First-principles data

Calculations on the La_Al–C_Al pair in alpha-Al2O3 (most stable geometry for each charge state) with DFT-HSE06 (remark: not checked against measurements) yield a lowest principal value of the force dipole tensor at defect charge q = +1, Fermi level at the top of the valence band (positive when it dilates the crystal) of 25.2 eV, an intermediate principal double-force moment of the defect (elastic dipole, positive = expansive), charge +1, Fermi level at the top of the valence band of 31.0 eV and a highest principal component of the elastic dipole tensor, P_max (charge state +1, Fermi level at the valence band maximum, positive for expansion of the host) of 39.5 eV.
With DD-r2SCAN, we obtain for the Y_Hf–Sr_Hf pair in HfO2 in Pca21, no. 29 (most stable geometry for each charge state) (remark: not checked against measurements) a lowest principal value of the force dipole tensor at defect charge q = -1, Fermi level at the top of the valence band (positive when it dilates the crystal) of 24.5 eV, an intermediate principal double-force moment of the defect (elastic dipole, positive = expansive), charge -1, Fermi level at the top of the valence band of 29.2 eV and a highest principal component of the elastic dipole tensor, P_max (charge state -1, Fermi level at the valence band maximum, positive for expansion of the host) of 34.8 eV.
With DFT-r2SCAN, we obtain for the Y_Al–Sc_Al pair in wurtzite AlN in P63mc, no. 186 (most stable geometry for each charge state) (remark: not checked against measurements) a minimum principal component of the elastic dipole tensor for q = 0 (positive = expansive) of 18.0 eV, an intermediate eigenvalue of the elastic dipole tensor in charge state 0 (positive for lattice expansion) of 29.5 eV and a maximum eigenvalue of the elastic dipole tensor Pij for q = 0 (positive = expansive) of 30.2 eV.
With DFT-HSE06, we obtain for the C_O–As_Si pair in alpha-quartz SiO2 in P3221, no. 154 (most stable geometry for each charge state) (remark: not checked against measurements) a lowest principal value of the force dipole tensor at defect charge q = -1, Fermi level at the top of the valence band (positive when it dilates the crystal) of -4.0 eV, an intermediate principal double-force moment of the defect (elastic dipole, positive = expansive), charge -1, Fermi level at the top of the valence band of 4.9 eV and a highest principal component of the elastic dipole tensor, P_max (charge state -1, Fermi level at the valence band maximum, positive for expansion of the host) of 16.9 eV.
With DFT-r2SCAN, we obtain for the N_i–S_N pair in wurtzite GaN (most stable geometry for each charge state) (remark: not checked against measurements) a minimum principal component of the elastic dipole tensor for q = 0 (positive = expansive) of 19.6 eV, an intermediate eigenvalue of the elastic dipole tensor in charge state 0 (positive for lattice expansion) of 24.1 eV and a maximum eigenvalue of the elastic dipole tensor Pij for q = 0 (positive = expansive) of 32.6 eV.
With DFT-r2SCAN, we obtain for the V_Ga–Ti_Ga pair in beta-Ga2O3 (most stable geometry for each charge state) (remark: not checked against measurements) a lowest principal value of the force dipole tensor at defect charge q = -2, Fermi level at the top of the valence band (positive when it dilates the crystal) of -7.5 eV, an intermediate principal double-force moment of the defect (elastic dipole, positive = expansive), charge -2, Fermi level at the top of the valence band of 5.2 eV and a highest principal component of the elastic dipole tensor, P_max (charge state -2, Fermi level at the valence band maximum, positive for expansion of the host) of 9.6 eV.